Zr4Ga2Al9Si (Pmmm) was studied in r²SCAN, where its principal EFG component Vzz at the Ga site equals 10.5 ×10²¹ V/m², its Ga-site field-gradient asymmetry parameter equals 0.20, its magnitude of CQ(Ga) equals 43.5 MHz, its highest zero-field quadrupole resonance frequency of the Ga nuclei equals 21.9 MHz, its principal EFG component Vzz at the Si site equals 3.82 ×10²¹ V/m² and its Si-site field-gradient asymmetry parameter equals 0.00.
Ba3Pb2Cl10 (R-3m, No. 166) was studied in r2SCAN+rVV10, where its volume per atom equals 31 Å3/atom.
NiRuP6 (C2/m, No. 12) was studied in r²SCAN, where its elastic shear modulus equals 104 GPa, its Young's modulus equals 253 GPa, its Poisson ratio equals 0.22, its calculated density equals 4.63 g/cm3, its bulk modulus −V(∂P/∂V) equals 149 GPa and its elastic anisotropy index Aᵁ equals 0.02.
Within r²SCAN, Sc5Ti5Sn6 (Amm2, No. 38) is found to have a ΔEf of -0.6 eV per atom.